Calculated properties

* Ag₂CdSnSe₃S in No. 8: r2SCAN+rVV10 B_0 53 GPa
* CaAl2Si2-type BaCd2As2 in P-3m1: r2SCAN+rVV10 B_0 53 GPa